Calculations on Ba1 Sm2 Te4 (space group No. 62) with the study of doping limits (r2SCAN+rVV10, against HSE06's band edges) yield an n-type doping limit below the CBM of -0.72 eV and a p-type doping limit relative to the valence band maximum of -0.40 eV.
With the study of doping limits (r2SCAN, against HSE06's band edges), we obtain for Ca1 Ge4 O12 Tm2 (space group No. 67) an n-type doping limit below the CBM of 1.59 eV and a p-type doping limit relative to the valence band maximum of 2.03 eV.
With the study of doping limits (r2SCAN, against HSE06's band edges), we obtain for Cu1 In2 Li1 Se4 (space group No. 82) an n-type doping limit below the CBM of 0.08 eV and a p-type doping limit relative to the valence band maximum of 0.24 eV.
Calculations on Au1 Cs1 Se3 Si1 (space group No. 12) with the study of doping limits (r2SCAN+rVV10, against HSE06's band edges) yield an n-type doping limit below the CBM of 0.774 eV and a p-type doping limit relative to the valence band maximum of -0.22 eV.
Calculations on In4Sb3P (space group Pmm2) with the study of doping limits (r2SCAN+rVV10, against HSE06's band edges) yield an n-type doping limit below the CBM of -0.82 eV, a p-type doping limit relative to the valence band maximum of -0.60 eV and a minimum of the electron and hole doping limits of -0.82 eV.
With the study of doping limits (r2SCAN+rVV10, against HSE06's band edges), we obtain for Ag1 In2 Sb1 Te2 (space group No. 119) an n-type doping limit below the CBM of -0.19 eV, a p-type doping limit relative to the valence band maximum of 0.16 eV and a minimum of the electron and hole doping limits of -0.19 eV.
Calculations on Li2ZrN2 (lithium zirconium nitride) (space group No. 164) with the study of doping limits (r2SCAN, against HSE06's band edges) yield an n-type doping limit below the CBM of 0.01 eV.
Calculations on CuZn2AlS4 (space group I-42m) with the study of doping limits (r2SCAN, against HSE06's band edges) yield an n-type doping limit below the CBM of 1.13 eV, a p-type doping limit relative to the valence band maximum of 0.42 eV and a larger of the n-type and p-type doping limits of 1.13 eV.
Calculations on Ag1 Sb1 Se1 (space group No. 62) with the study of doping limits (r2SCAN+rVV10, against HSE06's band edges) yield an n-type doping limit below the CBM of 0.28 eV and a p-type doping limit relative to the valence band maximum of -0.55 eV.
With the study of doping limits (r2SCAN+rVV10, against HSE06's band edges), we obtain for Ba1 S2 Sn1 (space group No. 14) an n-type doping limit below the CBM of 0.45 eV.
With the study of doping limits (r2SCAN, against HSE06's band edges), we obtain for Cd4GeS6 (cadmium thiogermanate) (space group No. 9) an n-type doping limit below the CBM of -0.09 eV and a p-type doping limit relative to the valence band maximum of 0.82 eV.
Calculations on Ag2Se (silver selenide) (space group No. 62) with the study of doping limits (r2SCAN+rVV10, against HSE06's band edges) yield an n-type doping limit below the CBM of -0.45 eV.
Calculations on Cd4 Se1 Te3 (space group No. 121) with the study of doping limits (r2SCAN+rVV10, against HSE06's band edges) yield an n-type doping limit below the CBM of -0.457 eV and a p-type doping limit relative to the valence band maximum of -0.21 eV.
Calculations on Ba3GaN3 (space group P63/m) with the study of doping limits (r2SCAN+rVV10, against HSE06's band edges) yield an n-type doping limit below the CBM of -0.93 eV and a p-type doping limit relative to the valence band maximum of 0.86 eV.
Calculations on Be1 Hg3 Te4 (space group No. 121) with the study of doping limits (r2SCAN, against HSE06's band edges) yield an n-type doping limit below the CBM of -0.08 eV and a p-type doping limit relative to the valence band maximum of -0.30 eV.
With the study of doping limits (r2SCAN+rVV10, against HSE06's band edges), we obtain for Ag2GeO3 (space group P212121) an n-type doping limit below the CBM of -0.45 eV and a p-type doping limit relative to the valence band maximum of -0.53 eV.
Calculations on BiScTe3 (space group R3m) with the study of doping limits (r2SCAN+rVV10, against HSE06's band edges) yield an n-type doping limit below the CBM of 0.67 eV, a p-type doping limit relative to the valence band maximum of -0.32 eV and a larger of the n-type and p-type doping limits of 0.67 eV.
With the study of doping limits (r2SCAN, against HSE06's band edges), we obtain for Ga9As8N (space group P1) an n-type doping limit below the CBM of -0.20 eV and a p-type doping limit relative to the valence band maximum of -0.51 eV.
With the study of doping limits (r2SCAN, against HSE06's band edges), we obtain for Cu1 In1 Si1 Te4 (space group No. 82) an n-type doping limit below the CBM of 0.80 eV, a p-type doping limit relative to the valence band maximum of 0.25 eV and a larger of the n-type and p-type doping limits of 0.80 eV.
With the study of doping limits (r2SCAN, against HSE06's band edges), we obtain for double perovskite Sr2LuBiO6 an n-type doping limit below the CBM of 0.60 eV and a p-type doping limit relative to the valence band maximum of 1.34 eV.
With the study of doping limits (r2SCAN+rVV10, against HSE06's band edges), we obtain for Ag3SbS3 (silver thioantimonite) (space group No. 14) an n-type doping limit below the CBM of 0.81 eV, a p-type doping limit relative to the valence band maximum of 0.17 eV and a minimum of the electron and hole doping limits of 0.17 eV.
Calculations on BaCu2SnSe4 (space group Ama2) with the study of doping limits (r2SCAN+rVV10, against HSE06's band edges) yield an n-type doping limit below the CBM of 0.51 eV and a p-type doping limit relative to the valence band maximum of 0.20 eV.
Calculations on Ca2Ge3O8 (space group C2/m) with the study of doping limits (r2SCAN+rVV10, against HSE06's band edges) yield an n-type doping limit below the CBM of 0.32 eV and a p-type doping limit relative to the valence band maximum of 0.95 eV.
With the study of doping limits (r2SCAN+rVV10, against HSE06's band edges), we obtain for chalcostibite CuSbS2 (space group Pnma) an n-type doping limit below the CBM of 0.63 eV and a p-type doping limit relative to the valence band maximum of -0.25 eV.
With the study of doping limits (r2SCAN+rVV10, against HSE06's band edges), we obtain for Cd2 P1 Sb3 Sn2 (space group No. 5) an n-type doping limit below the CBM of -0.36 eV, a p-type doping limit relative to the valence band maximum of -0.13 eV and a minimum of the electron and hole doping limits of -0.36 eV.
With the study of doping limits (r2SCAN+rVV10, against HSE06's band edges), we obtain for Cd1 Cu2 S2 Sn1 Te2 (space group No. 42) an n-type doping limit below the CBM of 0.16 eV and a p-type doping limit relative to the valence band maximum of -0.11 eV.
With the study of doping limits (r2SCAN, against HSE06's band edges), we obtain for half-Heusler TiPtGe (space group No. 216) an n-type doping limit below the CBM of 0.02 eV, a p-type doping limit relative to the valence band maximum of -0.31 eV and a minimum of the electron and hole doping limits of -0.31 eV.
With the study of doping limits (r2SCAN+rVV10, against HSE06's band edges), we obtain for In2 S4 Te1 (space group No. 87) an n-type doping limit below the CBM of 0.73 eV, a p-type doping limit relative to the valence band maximum of 0.61 eV and a larger of the n-type and p-type doping limits of 0.73 eV.
Calculations on tetragonal chalcocite (copper(I) sulfide) with the study of doping limits (r2SCAN, against HSE06's band edges) yield an n-type doping limit below the CBM of 0.63 eV, a p-type doping limit relative to the valence band maximum of -0.16 eV and a larger of the n-type and p-type doping limits of 0.63 eV.
With the study of doping limits (r2SCAN, against HSE06's band edges), we obtain for Ba2CdAs2 (space group Cmc21) an n-type doping limit below the CBM of -0.366 eV and a p-type doping limit relative to the valence band maximum of -0.29 eV.
Calculations on Au2 O3 Si1 (space group No. 19) with the study of doping limits (r2SCAN, against HSE06's band edges) yield an n-type doping limit below the CBM of 1.293 eV and a p-type doping limit relative to the valence band maximum of -0.44 eV.
Calculations on Ca1 O8 Zn7 (space group No. 156) with the study of doping limits (r2SCAN, against HSE06's band edges) yield an n-type doping limit below the CBM of -1.37 eV and a p-type doping limit relative to the valence band maximum of 0.30 eV.